At the DFT-r2SCAN level, platinum diffusion via vacancies in RuSi [#221] (on Ru's site, paired with a vacancy of Ru) (remark: not checked against measurements; may not be converged with the cell's size) shows a solute–vacancy binding enthalpy at 0 K (positive when the pair is bound) of 0.44 eV.